1. AuNb₂C [R-3m, #166], +1.5% biaxial strain in the (10-10) plane, other dimensions held: DFT (PBEsol) electronic density of states near the Fermi level (within about 0.2 eV) 0.496 states/eV per atom, mean Fermi velocity ⟨vF⟩ 4.774 10⁵ m/s, E_strained − E_unstrained 9.755 meV atom⁻¹, mean in-plane stress σ∥ (positive = tensile) 6.862 GPa
2. AgPS₃ [Immm, #71]: r2SCAN+SOC CBM effective mass 0.56 m0
3. Zr₄Sn₃HfN₂ [Fmmm, #69]: r2SCAN meta-GGA heat of formation -0.4 eV atom⁻¹
4. Zr3TaC [Pm-3m]: r2SCAN+SOC electronic density of states near the Fermi level (within about 0.4 eV) 0.910 states/eV per atom
5. ZrZnCu4 [F-43m], on the lattice of ZrAuCu4: DFT (PBEsol) frequency of the lowest Γ-point optical mode (negative values denote imaginary frequencies) 97.71 cm-1
6. AgPtW [P4/nmm, #129]: DFT (PBEsol) heat of formation -0.1 eV atom⁻¹
7. Ga₂O₃ [Pnma, #62]: HSE06+BSE index of refraction n at a wavelength of 589 nm accounting for electron-hole attraction 1.959 [measured: Ga2O3 (C2/m): refractive index 1.92 (at 589 nm)]
8. Ta₂Ge₃ [I4/mmm, #139]: PET-OMat-S (machine-learned potential) heat of formation -0.1 eV atom⁻¹
9. AlGaNi₂ [P4/mmm, #123]: HSE06 hybrid DFT (remark: doubtful: it includes the strain energy of another functional's geometry) heat of formation -0.6 eV atom⁻¹
10. AgYO₂ [P6₃/mmc, #194], at 4 GPa: DFT (PBEsol) (remark: without LO-TO splitting) maximum zone-center phonon frequency (no LO-TO splitting) 678 cm-1
11. MoRbSeO₆ [P312, #149]: LDA+SOC electronic density of states near the Fermi level (within about 0.2 eV) 0.201 states/eV per atom
12. In₂Y₂Se₅S [Cm, #8]: rVV10 mean atomic volume 29 Å³/atom
13. AlGa₂B₂P₅ [R3m, #160]: r2SCAN meta-GGA unit cell dimension a 3.606 angstrom, unit-cell parameter c 44.80 angstrom, calculated density 3.386 g/cc, nearest-neighbor distance averaged over all atoms 2.139 angstrom
14. AlInB₂P₄ [Pmm2, #25], at 10 GPa: PET-OMat-S (machine-learned potential) (remark: without LO-TO splitting) maximum zone-center phonon frequency (no LO-TO splitting) 690 cm-1
15. TlPSSe₂ [Immm, #71]: DFT (PBEsol) frequency of the lowest Γ-point optical mode (negative values denote imaginary frequencies) 10.23 cm-1
16. Ti₄C₃N [Pm-3m, #221]: DFT (PBEsol) Poisson's ratio νH in the Hill approximation 0.201, longitudinal sound speed in the polycrystalline material 10.38 km s⁻¹, vt (polycrystal) 6.348 km s⁻¹, Debye temperature from elastic wave velocities 977.6 K
17. Pd₃TaTi₂Ge₃ [Amm2, #38]: DFT (PBEsol) electronic density of states near the Fermi level (within about 0.2 eV) 0.504 states/eV per atom, polycrystalline shear modulus in the Voigt-Reuss-Hill approximation 81.21 GPa, VRH-averaged elastic modulus E 212.1 GPa, Poisson's ratio νH in the Hill approximation 0.306, longitudinal sound speed in the polycrystalline material 5.441 km s⁻¹, vt (polycrystal) 2.879 km s⁻¹
18. Hg2STe [P-4m2], +1% biaxial strain in the (001) plane: HSE06 hybrid DFT calculated band gap 0.0 eV
19. Cu₃AgPt₂ [P4/mmm, #123]: MACE-MPA-0 (machine-learned potential) mean atomic volume 14 Å³/atom
20. VFeF6 [R-3], +1% biaxial strain in the (0001) plane: DFT (PBEsol) unit cell dimension a 5.399 angstrom, calculated density 3.284 g/cc, nearest-neighbor distance averaged over all atoms 1.882 angstrom, min. F–1NN distance 1.870 angstrom, distance from F to its farthest first-shell neighbor 1.970 angstrom, perpendicular strain ε⊥ along the (0001) normal -0.235 %
21. SnAg₂SeTe₂ [Cmc2₁, #36]: GW (G0W0 from r2SCAN) calculated minimum direct energy gap 0.374 eV
22. Ti₃PbBaO₈ [Cm, #8]: MVS calculated band gap 2.5 eV
23. BaMgIn3 [I-4m2], -1% biaxial strain in the (001) plane: HSE06 hybrid DFT electronic density of states near the Fermi level (within about 0.2 eV) 0.258 states/eV per atom, E_strained − E_unstrained 1.447 meV atom⁻¹, mean in-plane stress σ∥ (positive = tensile) -0.828 GPa
24. SnPb₄S₄Se [R3m, #160]: SevenNet-l3i5 (machine-learned potential) incompressibility 51 GPa
25. Ge₂Y₂S₅ [P-3m1, #164]: BEEF-vdW mean atomic volume 24 Å³/atom
26. YSc₅N₆ [P-3m1, #164]: HSE06 hybrid DFT calculated band gap 0.9 eV
27. PbMnSr₂Te₄ [P2/m, #10]: DFT (PBEsol) Debye temperature from elastic wave velocities 199.0 K, reciprocal of the direction-averaged inverse hole effective mass 0.334 m0
28. NiCoB₂ [Amm2, #38]: HSE12s (remark: without LO-TO splitting) maximum zone-center phonon frequency (no LO-TO splitting) 781 cm-1
29. Fe₃NiCo₂ [C2/m, #12]: DFT (PBEsol) net magnetization 2.0 μ_B/atom
30. Ta4Nb3W [P4/mmm]: DFT (PBEsol) mean atomic volume 17 Å³/atom
31. YGe₃ [Pm-3m, #221]: PET-OMAD-S (machine-learned potential) longitudinal sound speed in the polycrystalline material 4.307 km s⁻¹, vt (polycrystal) 2.205 km s⁻¹, Debye temperature from elastic wave velocities 274.4 K
32. InAgAu₂ [P4/mmm, #123]: r2SCAN meta-GGA mean atomic volume 19 Å³/atom